First-principles data

Ga₃Co₂V in No. 123 / PBEsol+DMFT / maximum long-time d-shell magnetic moment in the paramagnetic phase: 0.311 Bohr magnetons / largest instantaneous d-shell magnetic moment: 1.872 Bohr magnetons
Pd₂CoFeAsP in No. 24 / BLYP / electronic DOS in a window of about ±0.4 eV centered on the Fermi energy: 0.746 states/eV per atom
VLi₂F₆ in No. 136 / r²SCAN / calculated largest energy gap near the Fermi level: 2.753 eV / calculated highest occupied to lowest unoccupied eigenvalue gap: 0.881 eV
CrPO₅ in No. 9, neutral phosphorus vacancy, 28-atom supercell / PBEsol+U / net spin magnetisation per cell: 0.999 Bohr magnetons / highest spin magnetic moment among all atomic sites: 0.320 Bohr magnetons
ScNaAs₂O₇ in No. 5 / HSE06 / mean atomic volume: 13.2 Å³ per atom
AgCu₂Co₇ in No. 38 / r²SCAN / electronic DOS in a window of about ±0.4 eV centered on the Fermi energy: 0.764 states/eV per atom / spin polarization near EF: -65.87 % / highest spin magnetic moment among all atomic sites: 1.913 Bohr magnetons / mixing enthalpy with respect to Amm2 Co₇Ag₃ and Amm2 Co₇Cu₃: 10.55 meV per atom
Heusler ScCu2Ga in Fm-3m, (110) surface, 8.6 Å film / r2SCAN+SOC / work function Φ: 3.90 eV
NiK₃O₂ (100) surface in No. 136, slab thickness = 12.0 Å / PBEsol+DMFT / maximum long-time d-shell magnetic moment in the paramagnetic phase: 1.043 Bohr magnetons / largest instantaneous d-shell magnetic moment: 1.200 Bohr magnetons
Sc2RhZn in Fm-3m, (110) surface, 9.2 Å film / r2SCAN+rVV10 / electronic DOS in a window of about ±0.2 eV centered on the Fermi energy: 0.826 states/eV per atom
HfTi₂CN₂ in No. 164 / PET-OMAD-S (machine-learned potential) / enthalpy of formation: -1.63 eV per atom
Al₂GaPAs₂ (001) surface in No. 71, slab thickness = 22.7 Å / LDA / calculated band-gap energy: 0.00 eV
BaIrGe in P4/nmm, (100) surface, 6.3 Å film / HISS+SOC (remark: doubtful: it includes the strain energy of another functional's geometry) / surface energy σ: 0.85 J/m^2
CaV2O5 in Pmmn, S substituting for O (next to 1 V), 1 in 20 / r²SCAN (remark: not the ground state) / energy of substitution: 3.20 eV
MoW₂Ta in No. 99 / r2SCAN+D3(BJ)-ATM / electronic DOS in a window of about ±0.4 eV centered on the Fermi energy: 0.413 states/eV per atom
Co8P8Te5Se3 in P1 / WC (remark: doubtful: it includes the strain energy of another functional's geometry) / mixing enthalpy with respect to Pbca CoPSe and Pbca CoPTe: 18.43 meV per atom
CaRa₂SeO₆ (110) surface in No. 225, slab thickness = 5.9 Å / r²SCAN / VBM depth below vacuum: 4.73 eV
CuNb₂, film, in (001) orientation,, thickness of about 9 Å, with substitution of the outermost Nb by Cr / PBEsol / work function Φ: 3.95 eV
IrZnGa in P-62m, (10-10) surface, 14.4 Å film / r²SCAN / average distance from each atom to its closest neighbor: 2.557 angstrom / distance between the top and bottom atomic planes of the slab: 12.31 angstrom / minimum distance between any two atoms: 2.476 angstrom
Hg₂Zn₂BeTe₅ in No. 6 / r²SCAN / enthalpy of formation: -0.35 eV per atom
Zn₂CdS₃ in No. 44, neutral zinc vacancy, 30-atom supercell / r2SCAN+D3(BJ)-ATM (remark: doubtful: the moment doesn't fit the electron count, so bands are partly filled on this k-mesh) / net spin magnetisation per cell: 1.149 Bohr magnetons / highest spin magnetic moment among all atomic sites: 0.204 Bohr magnetons
Cd₅MgSTe₅ in No. 156 / LDA / calculated largest energy gap near the Fermi level: 0.565 eV / calculated highest occupied to lowest unoccupied eigenvalue gap: 0.565 eV
Hf2NiC in Cmcm, (001) surface, 6.7 Å film / vdW-DF3-opt2 / calculated band-gap energy: 0.00 eV
CaMg2Cu4 in I4/mmm, (100) surface, 9.9 Å film / r²SCAN / work function Φ: 3.99 eV
NiPt₂Co₃Fe₆ in No. 99 / SevenNet-0 (machine-learned potential) / incompressibility: 130 GPa